DFT results

- F interstitial in 5:1:6 (In:Ga:Zn) amorphous In-Ga-Zn oxide, site of a twofold-coordinated fluoride anion at charge -1, F–Zn distances of 2.06 and 2.10 Å, Fermi energy at the conduction band edge, with respect to ½F₂: HISS (remark: a learned potential made the glass; not checked against measurements; one site in one model) formation energy in charge state -1 -3.37 eV
- interstitial O near the interface of amorphous Al2O3 on amorphous InGaZnO4, 5.3 Å into the amorphous InGaZnO4 from interface 2, bonded to 1 Ga + 1 O + 1 Zn at charge +2, bonded to 1 Ga + 2 In at charge -2, Fermi level at the VBM of amorphous InGaZnO4, against O2 molecules: HSE (remark: one site in one model; not checked against measurements) defect formation energy in charge state +1 -0.23 eV, defect formation energy in charge state 0 1.19 eV, defect formation energy in charge state -1 3.40 eV